[transition-state theory on optB88-vdW//r²SCAN+rVV10] amorphous HfO2 with 6.7 OH per 100 Å² of surface, reaction C6H15OSi* + H* → C6H16OSi at a full inhibitor layer of butyl(dimethylamino)dimethylsilane (bound by SiMe2(nBu)(NMe2) + H* → SiC6H15* + C2H7N; 2.5 per nm²), 1.19 nm² of surface per supercell (remark: r2SCAN+rVV10 missed its lab check on layers' densities and losses; crowded by its periodic images; one patch of a glass that a learned potential made): Arrhenius activation energy of the forward reaction (250 °C) = 0.32 eV, log10 of the rate constant of the forward reaction in s⁻¹ (250 °C) = 10.2, log10 of the reverse rate constant in s⁻¹ (250 °C) = 11.6
[transition-state theory on HSE06-D3(BJ)//r²SCAN+rVV10] amorphous Si3N4 film surface with NH2 and NH site densities of 4.3 and 4.3 nm⁻², respectively, reaction C2H3O2* + H* → AcOH at a full inhibitor layer of acetic acid (bound by AcOH + NH2* → C2H3O2* + NH3; 4.3 per nm²), 1.16 nm² of surface per supercell (remark: r2SCAN+rVV10 missed its lab check on layers' densities and losses; a higher saddle may lie on the way; its edge-sharing tetrahedra may be unusually reactive; one patch of a glass that a learned potential made; the saddle may be that of another motion; the slab has a lower form): Arrhenius activation energy of the forward reaction (250 °C) = 2.17 eV, log10 of the rate constant of the forward reaction in s⁻¹ (250 °C) = -8.3, log10 of the reverse rate constant in s⁻¹ (250 °C) = 10.7
[transition-state theory on optB88-vdW//r²SCAN+rVV10] clean W(110), reaction CHO2* → H* + CO2 at a full inhibitor layer of HCOOH (bound by HCOOH → CHO2* + ½ H2; 7.4 per nm²), 1.48 nm² of surface per supercell (remark: r2SCAN+rVV10 missed its lab check on layers' densities and losses; a higher saddle may lie on the way): Arrhenius activation energy of the forward reaction (250 °C) = 1.48 eV, log10 of the rate constant of the forward reaction in s⁻¹ (250 °C) = -0.5, log10 of the reverse rate constant in s⁻¹ (250 °C) = 4.2
[transition-state theory on HSE06-D3(BJ)//r²SCAN+rVV10] amorphous SiO2 with 4.1 OH per 100 Å² of surface, reaction C4H12NOSi* + H* → C4H13NOSi at a full inhibitor layer of bis(dimethylamino)dimethylsilane (bound by SiMe2(NMe2)2 + H* → SiC4H12N* + C2H7N; 2.1 per nm²), 1.45 nm² of surface per supercell (remark: r2SCAN+rVV10 missed its lab check on layers' densities and losses; a lower path may exist; one patch of a glass that a learned potential made; the products lie above the transition state; the slab has a lower form): Arrhenius activation energy of the forward reaction (250 °C) = 1.61 eV, log10 of the rate constant of the forward reaction in s⁻¹ (250 °C) = -2.7
[transition-state theory on rev-vdW-DF2//r²SCAN+rVV10] clean Ru(0001), reaction CH3O3S* → CH3* + O3S* at a full inhibitor layer of methanesulfonic acid (bound by MeSO3H → CH3SO3* + ½ H2; 5.7 per nm²), 1.57 nm² of surface per supercell (remark: r2SCAN+rVV10 missed its lab check on layers' densities and losses): Arrhenius activation energy of the forward reaction (250 °C) = 1.22 eV, log10 of the rate constant of the forward reaction in s⁻¹ (250 °C) = 3.2, log10 of the forward rate per site in s⁻¹, ignoring the reverse reaction (250 °C) = 2.9
[transition-state theory on r²SCAN+rVV10] amorphous Al2O3 with 7.2 OH per 100 Å² of surface, reaction C3H4F3S* + H* → CF3C2H4SH at a full inhibitor layer of CF3C2H4SH (bound by CF3C2H4SH + OH* → C3H4SF3* + H2O; 2.7 per nm²), 1.11 nm² of surface per supercell (remark: this method missed its lab check on layers' densities and losses; one patch of a glass that a learned potential made; the slab has a lower form): Arrhenius activation energy of the forward reaction (250 °C) = 0.14 eV, log10 of the prefactor of the forward reaction in s⁻¹ (250 °C) = 13.0, log10 of the rate constant of the forward reaction in s⁻¹ (250 °C) = 11.6, Arrhenius activation energy of desorption of the gaseous product (250 °C) = 0.84 eV, log10 of the prefactor of desorption of the gaseous product in s⁻¹ (250 °C) = 18.5, log10 of the rate constant of desorption of the gaseous product in s⁻¹ (250 °C) = 10.4
[transition-state theory on optB88-vdW//r²SCAN+rVV10] clean Cu(111), reaction C2H5S* → C2H4 + SH* at a full inhibitor layer of ethanethiol (bound by EtSH → C2H5S* + ½ H2; 6.1 per nm²), 1.48 nm² of surface per supercell (remark: r2SCAN+rVV10 missed its lab check on layers' densities and losses; with estimated vibrations): Arrhenius activation energy of the forward reaction (250 °C) = 1.54 eV, log10 of the rate constant of the forward reaction in s⁻¹ (250 °C) = -1.5, log10 of the reverse rate constant in s⁻¹ (250 °C) = 7.2, log10 of the rate constant of desorption of the gaseous product in s⁻¹ (250 °C) = 13.0
[transition-state theory on rev-vdW-DF2//r²SCAN+rVV10] clean Mo(110), reaction C4H7O* → C3H7* + CO* at a full inhibitor layer of butanoic acid (bound by nPrCOOH → C4H7O* + O* + ½ H2; 3.9 per nm²), 1.54 nm² of surface per supercell (remark: r2SCAN+rVV10 missed its lab check on layers' densities and losses): Arrhenius activation energy of the forward reaction (250 °C) = 1.39 eV, log10 of the rate constant of the forward reaction in s⁻¹ (250 °C) = -0.1, log10 of the forward rate per site in s⁻¹, ignoring the reverse reaction (250 °C) = -0.1
[transition-state theory on optB88-vdW//r²SCAN+rVV10] amorphous TiO2 with 4.1 OH per nm², reaction C5H7O2* + H* → Hacac at a full inhibitor layer of acetylacetone (enol) (bound by Hacac + OH* → C5H7O2* + H2O; 2.0 per nm²), 1.46 nm² cell (remark: r2SCAN+rVV10 missed its lab check on layers' densities and losses; a higher saddle may lie on the way; one patch of a glass that a learned potential made): Arrhenius activation energy of the forward reaction (250 °C) = 0.24 eV, log10 of the rate constant of the forward reaction in s⁻¹ (250 °C) = 10.7, log10 of the reverse rate constant in s⁻¹ (250 °C) = 12.2
[transition-state theory on optB88-vdW//r²SCAN+rVV10] amorphous MoO3 with 4.1 OH per nm² (a model of molybdenum's native oxide), reaction C6H6N* + H* → aniline at a full inhibitor layer of aniline (bound by aniline + OH* → C6H6N* + H2O; 2.7 per nm²), 1.46 nm² cell (remark: r2SCAN+rVV10 missed its lab check on layers' densities and losses; from a constrained structure, not a true saddle; one patch of a glass that a learned potential made; with estimated vibrations): Arrhenius activation energy of the forward reaction (250 °C) = 0.65 eV, log10 of the rate constant of the forward reaction in s⁻¹ (250 °C) = 7.2